When ZnB2GeO6 (space group R-3) is calculated with DFT (PBEsol), the E_form is -2.0 eV atom⁻¹.
We ran vdW-DF3-opt1 on TaW5 (space group Cmmm) (at 6 GPa) and found that its calculated band gap is 0.0 eV.
We ran hybrid DFT (HSE06) on sodium iron lead oxide (NaFePb₂O₆) (space group R3) and found that its net magnetic moment μ is 0.3 Bohr magnetons per atom.
We ran DFT (PBEsol) on Ca₂AuZn₃ intermetallic (space group R3̄m) and found that its volume is 19 Å^3/atom.
We ran HLE16 on InGeO3 (space group P-31m) and found that its effective mass of electrons is 0.29 m₀.
We ran DFT (r2SCAN) on sodium palladium hydride (Na₂PdH₆) (space group Fm3̄m) (ε_[001] = +2%, uniaxial) and found that its static dielectric constant is 7.
We ran DFT (r2SCAN) on Co2ZnSn (space group Fm-3m) and found that its volume is 13 Å^3/atom.
We ran DFT (r2SCAN) on magnesium lanthanum tin oxide (MgLa₂SnO₆) (space group R3̄) (ε_[0001] = +1.6%, uniaxial) and found that its wavenumber of the lowest-lying optical phonon at the Brillouin zone centre (negative if imaginary) is -48.23 1/cm, its direction-averaged optical dielectric constant is 4.269, its directionally averaged long-wavelength refractive index is 2.066 and its birefringence (n_e − n_o) is -0.071.
When La₂Pt₄ZnAg₃ intermetallic (space group C222) is calculated with PET-MAD-S 1.6 (machine-learned potential), the volume is 20 Å^3/atom.
We ran DFT (r2SCAN) on Cu₄GeS₃Se₅SiZn₂ (space group P1) and found that its E_form is -0.5 eV atom⁻¹.
We ran hybrid DFT (HSE06) on titanium silver selenide (TiAg₃Se₄) (space group P4̄3m) and found that its calculated band gap is 0.0 eV.
When Zr₄PdHg intermetallic (space group P4/mmm) is calculated with DFT (r2SCAN) (remark: without LO-TO splitting), the highest optical phonon frequency at Γ is 214 1/cm.